Computed values

Q: What does MACE-MPA-0 (machine-learned potential) give for the point defect $\mathrm{Ti_{Zr}}^{0}$ in ordered Zr$_{0.75}$Ti$_{0.25}$C [Pm$\bar{3}$m, cubic] (32-atom cell, from the pure elements)?
A: The defect formation energy is 0.30 eV.

Task: estimate the DFT (PBE) result for the (100) face of ordered Mg$_{0.5}$Zn$_{0.5}$O [Cmmm, orthorhombic] (3.9 Å film).
Answer: work function 5.49 eV